DFT results

formula; space group; case; method; remark; result
gas-phase reaction Rh(CH2CHCHCH2)Cp → RhCp + CH2CHCHCH2; -; -; a collision-limit estimate on r2SCAN-D4//PBE0-D3(BJ) with Lindemann falloff; "not checked against measurements; the products need a change of spin"; log10 of an upper bound on the rate constant in s⁻¹ (300 °C, in 100 Pa of N2) -11.2
wurtzite Al0.67Sc0.33N with 12.5% B on the cation sublattice; -; 0 GPa, one Al26Sc16B6N48 quasirandom supercell, spatially uniform +P to −P switching through P6_3/mmc; r²SCAN; -; spontaneous polarization (half the charge switched along c) 101.0 μC/cm²
bare anatase TiO2(101); -; ordered monolayer of the thiol C12H10S (R-SH → RS* + H*, R = biphenyl-4-yl, H* on a surface anion), 2.58 molecules per nm², 1 per cell; optB88-vdW on rev-vdW-DF2 geometries; not checked against measurements; reaction energy per molecule (from the uncoated surface and the gas, negative if favourable) -1.67 eV
C absorbed interstitially below the stepped Mo(321) surface; -; 1.8 C atoms/nm², lowest-energy site 2.15–4.3 Å below the surface; BEEF-vdW on rescaled rev-vdW-DF2 geometries; the same calculation in rev-vdW-DF2 missed its lab check on pure metals; "absorption energy (C taken from gaseous CH4 minus 2 H2, negative if exothermic) 2.36 eV; energy relative to C on the surface 1.27 eV"
excess Sn atom in non-crystalline Al2O3; -; Fermi level at the middle of the band gap; r²SCAN; "not checked against measurements; a learned potential made the glass"; most stable charge state 2 e
adsorbed cyclo[C(CHCH3)CHCHCHCH] on the Si-terminated IrSi(011) surface (axes b < a < c); -; -; r2SCAN+rVV10//rev-vdW-DF2; the same calculation in rev-vdW-DF2 missed its lab check; "adsorption energy (negative if bound) -2.66 eV; formation energy (against CH4(g) and H2(g)) 6.68 eV"
clean (0001) facet of Ru; -; "reaction Hf(NMe2)4 → Hf(NMe2)3* + NMe2* (Hf(NMe2)4 = tetrakis(dimethylamido)hafnium) at a full inhibitor layer of butylamine (bound by BuNH2 → C4H10N* + ½ H2; 2.5 per nm²), 1.57 nm² supercell, gas pressure 10 Pa"; transition-state theory on r2SCAN+rVV10; "not checked against measurements; from a constrained structure, not a true saddle; the inhibitors move aside, over an unknown barrier; with estimated vibrations"; "log10 of the prefactor of the reaction from the adsorbed state in s⁻¹ (250 °C) 8.6; log10 of the rate constant of the reaction from the adsorbed state in s⁻¹ (250 °C) -13.4"
4H-silicon carbide; P6_3mc; B interstitial, polytype 4H, total charge Q = +1; r²SCAN; -; "Bader charge of C (mean over 3 atoms 1.7 Å from the defect's centre) -2.77 e; Bader charge of Si (mean over 3 atoms 2.2 Å from the defect's centre) 2.74 e; Bader charge of Si (mean over 3 atoms 2.3 Å from the defect's centre) 2.73 e; Bader charge of C (mean over 3 atoms 2.8 Å from the defect's centre) -2.74 e; Bader charge of C (mean over 3 atoms 3.5 Å from the defect's centre) -2.74 e; Bader charge of Si (mean over 2 atoms 3.7 Å from the defect's centre) 2.71 e"
MgO; Fm-3m; interstitial Cl, in the lowest form on its migration path; r²SCAN; not checked against measurements; "lowest principal value of the elastic dipole (positive if it expands the crystal) (charge +1, Fermi level at the valence band top) 23.7 eV; middle principal value of the elastic dipole (positive if it expands the crystal) (charge +1, Fermi level at the valence band top) 25.8 eV; highest principal value of the elastic dipole (positive if it expands the crystal) (charge +1, Fermi level at the valence band top) 37.2 eV"
As-site-doped InAs (F-43m) with 5.6×10²⁰ Se atoms per cm³ (3.12% of that sublattice); -; neutral dopants in a periodic supercell, lattice constants fixed at the undoped r2SCAN+rVV10 values, without SOC; TASK on r2SCAN geometries; "not checked against measurements; the sampled k-points may miss some valleys"; Fermi level above the conduction band edge (undoped host with as many electrons in jellium) 1.258 eV
Ti2SnC MAX phase; P63/mmc; -; r2SCAN + SOC; not checked against measurements; "electron-phonon coupling constant λ 0.266; transport electron-phonon coupling constant λ_tr (along a) 0.301; transport electron-phonon coupling constant λ_tr (along c) 0.300; logarithmic average phonon energy ω_log 28.7 meV"
amorphous MoO3 with 4.1 OH per nm² (a model of molybdenum's native oxide); -; reaction MoCl5 → MoCl4* + Cl*, 1.46 nm² cell, gas at 10 Pa; transition-state theory on rev-vdW-DF2//r2SCAN+rVV10; "this method missed its lab check on sticking probabilities; an upper limit; from a constrained structure, not a true saddle; one patch of a glass that a learned potential made; with estimated vibrations"; log10 of the rate constant of the reaction from the adsorbed state in s⁻¹ (250 °C) 9.9
alpha-quartz SiO2; P3221; Zn on Si's site, net spin 1 μB at charge +1 and 0 μB at charge 0, in a metastable form at charge +1; r²SCAN; "it has rearranged away from the named sites; the same atoms are lower as another defect; the spin is unsure; such values missed their lab check"; relaxation energy (charge 0, from the geometry of charge +1) 1.00 eV
O vacancy near the amorphous Al2O3/amorphous In3GaZn2O8 interface; -; 2.1 Å deep in the a-Al2O3 layer measured from interface 2, bonded to 2 Al; TASK; "one site in one model; shallow levels aren't counted; a lower structure may be missing"; stable charge across the gap of amorphous In3GaZn2O8 2 e
amorphous In2O3 (a-In2O3); -; "O atom (bonded to 3 In; 2.75 Å from the defect) at an O vacancy holding one H (charge -1; as H on metal; the missing O was bonded to 3 In; nearest metals In at 1.4 Å, In at 1.9 Å, In at 2.3 Å, In at 3.1 Å and In at 3.8 Å)"; r²SCAN; "not checked against measurements; a learned potential made the glass; metals trap two of the electrons, and in HSE06 such forms are almost never as stable as charge +1; without the cell's charged background, about 0.2 eV higher per unit of positive charge; with the core hole its sign may differ"; "initial-state O 1s binding-energy shift (relative to its element's mean in the defect-free film) -0.09 eV; initial-state O 1s binding-energy shift (relative to the same atom without the defect) 0.00 eV"
H2S on mono-F-terminated Si(100)-(2×1), both dimer atoms carrying one F each; -; molecular adsorption, coverage 0.85 nm⁻²; ωB97M-V//r2SCAN+rVV10; not checked against measurements; adsorption energy (negative if bound) -0.34 eV
wurtzite AlN; P63mc; Zn on Al's site next to a vacancy of N, charge 0, atom: Zn with 3 N at 2.02 Å, part of the defect; HSE06 ΔSCF on r2SCAN geometries; such values missed their lab check, which had only other elements; core-level Zn 2p binding-energy shift (relative to Zn on Al's site at charge -1) 1.02 eV
the gas-phase ion-pair formation e⁻ + Si(CF3)F2 → SiF2⁻ + CF3⁺ + e⁻; -; -; ωB97M-V//ωB97X-D3(BJ); not checked against measurements; thermochemical threshold energy at 0 K 10.01 eV
antiparallel bilayer of H-MoTe2 with its upper layer shifted 7/12 of the cell's long diagonal from AbA AcA stacking; -; sites lettered from the bottom, anions in capitals, AbA BaB is at 1/3; r2SCAN+rVV10; not checked against measurements; "energy relative to AbA BaB stacking 39.26 meV per unit cell; interlayer spacing between the facing atomic planes 3.745 Å"
heavily tungsten-doped In2O3 (Ia-3) with 6.25% indium-site substitution (1.9×10²¹ cm⁻³); -; periodic supercell, dopant charge state q = 0, site next to 6 O, undoped r2SCAN cell parameters, site point group 2, SOC not included; HSE06 on r2SCAN geometries; "not checked against measurements; another form is close in energy, and other methods may prefer it"; "share of the conduction band edge on W 6.0 %; spin splitting of the conduction band edge (minority minus majority) -0.095 eV"
a-InGaZnO (In:Ga:Zn = 5:1:6); -; "O atom (bonded to 2 In, 1 Ga and 1 Zn; 2.99 Å from the defect) at interstitial H (charge -1; as H on metal; nearest metals Zn at 1.7 Å, Zn at 1.7 Å, Ga at 2.8 Å, Zn at 3.0 Å and In at 3.1 Å)"; HSE06 on r2SCAN geometries; "such values missed their lab check; a learned potential made the glass; usually not the lowest form at this charge"; quadrupole coupling C_Q of ¹⁷O 3.17 MHz
amorphous In-Ga-Zn oxide (In:Ga:Zn = 2:1:2); -; "O vacancy (charge +1; the missing O was bonded to 3 In and 1 Ga; nearest metals Ga at 1.8 Å, In at 2.4 Å, In at 2.4 Å, In at 2.5 Å and Ga at 3.6 Å)"; HSE06 on r2SCAN geometries; "not checked against measurements; a learned potential made the glass; this form is never the stable one in HSE06"; "standard deviation of the whole ESR pattern from In, Ga and H hyperfine splittings 95.3 mT; standard deviation of the whole ESR pattern from In, Ga and H hyperfine splittings (without the nucleus that adds most) 18.3 mT; participation ratio of the spin (as a share of a cell of about 160 atoms) 0.034"
Ge monolayer on Si(001)-(2×1), bare except at the reaction site; -; "reaction GaCH3* → Ga* + CH3* (decomposition of an adsorbed fragment; the group's CH3 moves to a surface Ge atom that is two bonds from its site) bridging the two atoms of one dimer (Ge and Ge), slab model with a 2.36 nm² lateral cell"; HSE06-D3(BJ)//r2SCAN+rVV10; "not checked against measurements; the initial surface has a lower form; the surface rearranged as it relaxed"; reaction energy -0.94 eV
pair of neutral Cr and Ba atoms in vacuum; -; lowest electronic state found, relative to the separated-atom limit; scalar-relativistic MP2; not checked against measurements; "interaction energy (0.9 Å apart) 253.9 eV; interaction energy (1 Å apart) 158.5 eV; interaction energy (1.1 Å apart) 102.3 eV; interaction energy (1.2 Å apart) 67.56 eV; interaction energy (1.3 Å apart) 43.36 eV; interaction energy (1.4 Å apart) 27.70 eV"